DFT results

HSE06 hybrid DFT gives the Cs2PoI6(1 1 1) surface in #225 (13.5 Å thick) a theoretical smallest direct gap of 2.628 eV.